Computed values

When SrMoW5S8 (P1) is calculated with MACE-MPA-0 (machine-learned potential), the alloy formation enthalpy from the R-3 parent compounds SrMo6S8 and SrW6S8 is -7.752 meV per atom.